MgTi4O8 (space group R-3m), -1.6% biaxial strain in the (0001) plane by MACE-MPA-0 (machine-learned potential) -> volume 11.4 Å³ per atom
ZnMnSe2 (space group R3m) by PW91 -> maximum spin magnetic moment on a single atom 4.272 μ_B
In2GaAlO6 (space group R3) by DFT-PBEsol -> harmonic mean of the directional hole effective masses 1.679 m0, G_VRH 86.71 GPa, Young's modulus (Voigt–Reuss–Hill average) 223.9 GPa, single-crystal elastic constant C11 348.1 GPa, single-crystal elastic constant C12 157.2 GPa
Nb2W5 (space group C2/m), -1.5% biaxial strain in the (010) plane, other dimensions held by MACE-MPA-0 (machine-learned potential) -> E(ε) − E(0) 18.21 meV/atom, average of the two in-plane principal stresses (tension taken as positive) -12.33 GPa
BaPbZr2O6 (space group I4mm), +1.6% biaxial strain in the (001) plane, other dimensions held by DFT-PBEsol -> calculated bandgap 3.21 eV
TiWS2Se2 (space group P-6m2) by PBE+D3(BJ) -> electronic density of states near the Fermi level (within about 0.2 eV) 0.390 states/eV per atom
V2Al5 (space group P4/mbm), +0.5% biaxial strain in the (001) plane by DFT-PBEsol -> lattice parameter a 8.997 Å, length of lattice vector c 2.689 Å, density 3.614 g/cm^3, average nearest-neighbor distance 2.672 Å, min. Al–1NN distance 2.649 Å, longest center-to-vertex distance in the Al coordination polyhedron 2.937 Å
CdCl2 (space group R-3m), +3% biaxial strain in the (0001) plane by revPBE+D3(BJ) (remark: doubtful) -> harmonic mean of the directional hole effective masses 1.327 m0
anatase hafnium dioxide (space group I41/amd) by SCAN -> electron effective mass 0.60 m0
NbWGeSi3 (space group Amm2), +1.2% biaxial strain in the (100) plane by DFT-PBE -> electronic density of states near the Fermi level (within about 0.2 eV) 0.270 states/eV per atom, E(ε) − E(0) 6.064 meV/atom, average of the two in-plane principal stresses (tension taken as positive) 5.322 GPa
ordered W0.5Mo0.5Se2, ultrathin sheet by DFT-r2SCAN -> ionisation energy 5.46 eV
Sr2FeAs2O8 (space group C2/m) by PBE+U -> lattice parameter a 12.04 Å, b-axis lattice constant 5.425 Å, length of lattice vector c 6.887 Å, β (conventional cell) 108.5 °
AgCuCl2 (space group P3m1), -2.4% biaxial strain in the (0001) plane by DFT (LDA) -> calculated bandgap 0.19 eV
LaYNi2O6 (space group P4/mmm) by DFT (LDA) (remark: doubtful: it includes the strain energy of another functional's geometry) -> formation energy from the elements -2.48 eV per atom
MnFeNi2 (space group I-4m2), +2.4% biaxial strain in the (001) plane by DFT-PBEsol (remark: not the ground state) -> strain perpendicular to the (001) plane -3.071 %
ordered CuIn0.5Al1.5 (space group Fmm2), +0.75% shear strain between [001] and [010] by AM05 -> electronic density of states near the Fermi level (within about 0.2 eV) 0.341 states/eV per atom, E(ε) − E(0) 0.098 meV/atom, shear stress σ_s 0.319 GPa
SiGe (space group Pmma) by AM05 -> volume 21.5 Å³ per atom
Li2NiAlO4 (space group C2/m), +1.5% biaxial strain in the (001) plane by DFT-PBEsol -> volume 8.3 Å³ per atom
spinel ZnCr2Se4 by DFT (LDA) -> maximum spin magnetic moment on a single atom 2.709 μ_B; vs lab value: ordered moment = 3 μB (for Cr, 4.2 K)
bismuthyl fluoride (space group R-3m), -3.6% biaxial strain in the (0001) plane by DFT-PBEsol -> strain perpendicular to the (0001) plane 4.274 %
GeSiO4 (space group F-43m) by DFT-r2SCAN -> volume 18.7 Å³ per atom
In3GaSe4 (space group P3m1), +2.4% uniaxial strain along [1-100] by PBE+D3(BJ) -> average Poisson strain -0.584 %
2H-AuAlO2 (space group P63/mmc), +1% biaxial strain in the (0001) plane by DFT-PBE -> calculated direct band gap 2.013 eV
ordered Al0.5In0.5N (space group R-3m), +2.25% uniaxial strain along [0001] by GW (G₀W₀@PBEsol) -> calculated bandgap 2.87 eV; vs lab value: Al0.5In0.5N (alloy, wurtzite, P63mc): optical gap = 2.56 eV (film, sputtered on sapphire, degenerate n-type 10^20-10^21 cm-3, Burstein-Moss shifted)